{"formula": "single-silanol-terminated (101) surface of α-cristobalite SiO₂ with a hydroxyl density of 4.9 nm⁻²", "case": "etch step (*CH2)(*O)2SiF + HF(g) → (*CH2)(*O)SiF2 + *OH (HF breaking the Si-O back bond; CH2 in place of one of the site's O neighbours), A_cell = 1.63 nm²", "xc": "r2SCAN+rVV10", "remark": "this method missed its lab check on barriers", "E(TS) − E(adsorbed reactants) [eV]": 1.64, "transition-state energy relative to the separated reactants [eV]": 0.91, "reverse activation barrier [eV]": 0.82}
{"formula": "otherwise unpassivated Si(001)-(2×1)", "case": "reaction SiHCl* → SiCl* + H* (decomposition of an adsorbed fragment; the group's H moves to a surface Si atom that is two bonds from its site) bridging the two atoms of one dimer (Si and Si), in-plane supercell area 2.36 nm²", "xc": "rev-vdW-DF2//r2SCAN+rVV10", "remark": "r2SCAN+rVV10 missed its lab check on barriers; the path was followed in a higher electronic state", "Ea [eV]": 0.90, "barrier for the reverse reaction [eV]": 0.92}